Computed values

HSE06+D3(BJ) run on TaVCSe₂ [P3m1] finished: second-order elastic constant C33 = 126.5 GPa, second-order elastic constant C44 = 47.79 GPa, polycrystalline Poisson's ratio ν (Hill average) = 0.184
r²SCAN run on Cu6In2BiSb [P-6m2] finished: formation enthalpy = 0.19 eV/atom
r²SCAN run on CdCa₃O [Pm3̄m] finished: volume = 23.1 A^3/atom
r2SCAN+SOC run on Ti₃Y₅N₈ [R3̄m], under uniaxial strain of -0.8% in the [11̄00] direction finished: N(E) within ~0.4 eV of EF = 0.275 states/eV per atom
PBEsol run on InB₃NP₃ [Pm] (remark: doubtful) finished: real part of the complex refractive index at 589 nm = 3.299, extinction coefficient at 589 nm = 1.495
LDA run on MnRbCl₃ [Pm3̄m] finished: largest local magnetic moment (spin contribution) = 4.165 Bohr magnetons [measured: MnRbCl3 (phase not stated): ordered moment = 4.2 μB (for Mn, 4.2 K, from (102) magnetic line, neutron diffraction)]
r²SCAN run on Rh₁₂Mn₂CrTi [I4/mmm] finished: volume = 13.8 A^3/atom
PBEsol+U run on MnZn2WO6 [P1], spins 120° spiral finished: net magnetic moment μ = 0.00 μB/atom
PBEsol run on Ir₈Ge [I4/mmm] finished: volume = 14.2 A^3/atom
HSE06 run on ordered Hf₀.₂₅Zr₀.₂₅Ti₀.₅Se₂, 2D slab, in-plane uniaxial ε = +1%, ⊥ shortest lattice translation finished: lattice constant a = 7.319 Å, lattice parameter b = 12.83 Å, mean nearest-neighbor separation = 2.587 Å, thickness t measured between outermost atomic centres = 3.095 Å, d_min(Ti–first shell) = 2.569 Å, d_max from Ti to its first coordination shell = 2.575 Å
mBJ run on La₂MgGeO₆ [R3̄] (remark: doubtful) finished: harmonic average of the effective mass of holes over crystal directions = 1.838 m_0
PBEsol run on ordered Nb₃In₀.₂₅Al₀.₇₅ [Pmmm], under uniaxial strain of +0.75% in the [010] direction finished: calculated energy band gap = 0.00 eV
r²SCAN run on BiBa₂KO₅ [Immm], (010) biaxial strain, ε = -1% finished: electron effective mass = 0.76 m_0
BEEF-vdW run on ZrCrPt6 [P4/mmm] finished: net magnetic moment μ = 0.37 μB/atom
PBEsol run on Pd₃Pt₂Si₄ [P3m1], at 10 GPa finished: calculated energy band gap = 0.00 eV
LDA run on Ag₂V [Immm] (remark: not the ground state; doubtful) finished: N(E) within ~0.2 eV of EF = 1.153 states/eV per atom, average electron speed at the Fermi level = 1.976 10⁵ m/s
HSE06 run on Cu₂AuCd₃Mg₂ [C222] (remark: doubtful: it includes the strain energy of another functional's geometry) finished: formation enthalpy = -0.12 eV/atom
LDA run on Au₂GeSe₃ [Cmc2₁], (100) biaxial strain, ε = -1.5% finished: calculated direct band gap = 1.149 eV
r²SCAN run on Cu6Sn [R-3m], +0.75% biaxial strain in the (10-10) plane finished: volume = 13.0 A^3/atom
r2SCAN+rVV10 run on ReVSe₃Te [Pm], (001) biaxial strain, ε = -3% finished: N(E) within ~0.2 eV of EF = 0.309 states/eV per atom
HSE06 run on antifluorite Rb₂O finished: calculated direct band gap = 3.296 eV, Voigt–Reuss–Hill shear modulus = 9.25 GPa, Hill-averaged Young's modulus = 24.86 GPa, second-order elastic constant C11 = 62.24 GPa, second-order elastic constant C12 = 8.68 GPa, second-order elastic constant C44 = 3.66 GPa
PBEsol run on Ni₅Zn [Cmmm] finished: lattice constant a = 3.503 Å, lattice parameter b = 10.49 Å, unit cell dimension c = 3.495 Å, D_calc = 9.282 g/cm^3, mean nearest-neighbor separation = 2.447 Å, d_min(Ni–first shell) = 2.431 Å
HSE06 run on Mg5HgS4Te2 [P3m1] finished: volume = 26.5 A^3/atom
PBEsol run on RhNi7 [Fm-3m], -2.4% biaxial strain in the (001) plane, other dimensions held finished: N(E) within ~0.2 eV of EF = 1.671 states/eV per atom, spin polarization P close to the Fermi level = -55.38 %, largest local magnetic moment (spin contribution) = 0.749 Bohr magnetons, magnetocrystalline anisotropy energy (MAE, easy axis positive) = -0.010 meV per atom, Ku = -0.157 MJ/m³, M_orb for the most magnetic atomic species = 0.041 Bohr magnetons
r²SCAN run on L10 AuCu [P4/mmm], -4.5% biaxial strain in the (100) plane, other dimensions held finished: mean nearest-neighbor separation = 2.606 Å, d_min(Au–first shell) = 2.606 Å, d_max from Au to its first coordination shell = 2.858 Å
ωB97X run on HgCd₂Mg₃Se₆ [P3m1] finished: calculated direct band gap = 5.819 eV
M11 run on ordered In₀.₅Al₀.₅P₀.₅As₀.₅ [P3m1], +3% [11̄00] uniaxial strain, lateral dimensions fixed finished: calculated direct band gap = 5.516 eV
PBEsol run on AlFe₃Mg₂ [R3̄m] finished: calculated energy band gap = 0.00 eV
PBEsol run on CrVO4-type GaPO₄, constrained to the AlPO₄ lattice finished: bulk modulus K = 155 GPa
HSE06+D3(BJ) run on PoSe₂ [C2/m] finished: volume = 27.0 A^3/atom
rev-vdW-DF2 run on Bi₂Y₄Se₉ [P1̄] (remark: doubtful) finished: electron effective mass = 0.62 m_0
HSE06 run on Ti₂PBi [P6₃/mmc], constrained to the Ti₂PSb lattice finished: N(E) within ~0.2 eV of EF = 0.263 states/eV per atom